Q: What does r2SCAN give for C substituting for B in Mg2BeRh5B2 (P4/mbm) (1 in 8)?
A: The average DOS within approximately ±0.4 eV of the Fermi level is 0.299 states/eV per atom.

Q: What does r²SCAN+D3(BJ)-ATM give for the (110) surface of MgY2Au (P4/mmm) (12.9 Å film)?
A: The E_vac − EF is 3.59 eV.

Task: estimate the TM result for the (0001) face of CrCo3 (P6_3/mmc, hexagonal) (film 7.8 angstroms in thickness) (remark: doubtful: it includes the strain energy of another functional's geometry).
Answer: surface energy γ 3.02 J/m²

Q: What does PBEsol give for V_Zn^{×} (site 1 of 2) in Zn3GaAl12 (P4/mmm, tetragonal) (32 atoms per supercell, pure elements as reference)?
A: The ΔEf is 0.65 eV.

Q: What does SevenNet-0 (machine-learned potential) give for Lu3ScIn2F14 (Imm2, orthorhombic)?
A: The highest zone-center phonon frequency of the computed cell is 555.4 cm⁻¹ and the energy relative to the composition-weighted average of Sc2InF7 and Lu2InF7 in their Cmmm forms is 0.703 meV atom⁻¹.

Task: estimate the HSE06 result for a neutral Ag vacancy in ZrNi4Ag (F-43m) (24-atom cell).
Answer: average DOS within approximately ±0.4 eV of the Fermi level 0.490 states/eV per atom

Q: What does PET-MAD-S 1.6 (machine-learned potential) give for Pd5Sn (R32, rhombohedral)?
A: The ΔEf is -0.33 eV per atom.

Task: estimate the SevenNet-0 (machine-learned potential) result for Ga_i^{×} in In2GaAl5N8 (Cm, monoclinic) (32 atoms per supercell, pure elements as reference).
Answer: ΔEf 5.80 eV

Task: estimate the mBEEF result for the (11-20) face of CaTlSbCl6 (P312, trigonal) (film 3.5 angstroms in thickness).
Answer: ionization potential 7.12 eV

Task: estimate the PBEsol result for Sb_Sc (site 1 of 3) in Sc4InBiO (P2_1/m, monoclinic) (1 of 16 replaced).
Answer: average DOS within approximately ±0.4 eV of the Fermi level 0.755 states/eV per atom

Task: estimate the SCAN+rVV10 result for the (10-11) face of Ba2SeH2 (P-3m1, trigonal) (film 6.9 angstroms in thickness).
Answer: electron affinity (EA) 1.43 eV

Q: What does LDA give for K2SrCdBi2 (P-4m2, tetragonal)?
A: The atomic volume is 35.2 Å³/atom.

Task: estimate the optB88-vdW result for In2Al3GaP4As2 (C2).
Answer: direction-averaged hole mass mh (harmonic mean) 0.223 mₑ

Q: What does LDA give for the (110) surface of MgZrPdCu (F-43m) (13.6 Å film) (remark: doubtful: it includes the strain energy of another functional's geometry)?
A: The surface energy γ is 1.58 J/m².

Task: estimate the r²SCAN+SOC result for AgAl (P3m1, trigonal).
Answer: average DOS within approximately ±0.4 eV of the Fermi level 0.273 states/eV per atom

Q: What does r²SCAN+D3(BJ) give for a neutral S vacancy in Sn2SSe3 (Pmn21) (24-atom cell)?
A: The mean outward NN displacement Δr around the defect is 0.041 Å and the maximum atomic displacement in the host lattice is 0.614 Å.

Q: What does r2SCAN give for the (10-10) face of Sc2TiB6 (P6/mmm, hexagonal) (film 9.3 angstroms in thickness)?
A: The average DOS within approximately ±0.2 eV of the Fermi level is 0.295 states/eV per atom.

Q: What does N12 give for Ag substituting for Cr in Cr3Ge (Pm-3n) (1 in 24)?
A: The average DOS within approximately ±0.4 eV of the Fermi level is 0.874 states/eV per atom.

Task: estimate the N12-SX result for the (110) face of KBaHgSb (F-43m, cubic) (film 5.8 angstroms in thickness).
Answer: theoretical smallest valence-to-conduction band gap at the same k-point 1.593 eV

Task: estimate the PBEsol result for IrCoGe2 (Fm-3m, cubic).
Answer: max. atomic spin moment ms 1.168 μB

Task: estimate the PBEsol result for the (100) face of TaRh8 (I4/mmm, tetragonal) (film 8.1 angstroms in thickness).
Answer: surface energy γ 2.84 J/m²

Task: estimate the WC result for Ba_Rb in Rb2Pt3Se4 (Fmmm, orthorhombic) (1 of 8 replaced).
Answer: theoretical largest energy gap near the Fermi level 0.858 eV and theoretical highest occupied to lowest unoccupied eigenvalue gap 0.000 eV

Q: What does r2SCAN give for the (100) face of VHfTaC3 (I4mm, tetragonal) (film 7.8 angstroms in thickness)?
A: The average DOS within approximately ±0.2 eV of the Fermi level is 0.378 states/eV per atom.

Q: What does r2SCAN give for Ta4MoRuC2N4 (Cm, monoclinic)?
A: The theoretical density is 12.00 g cm⁻³, the ⟨dNN⟩ is 2.045 Å, the unit-cell parameter a is 10.23 Å, the lattice constant b is 5.813 Å, the unit cell dimension c is 5.380 Å and the β (conventional cell) is 120.0 °.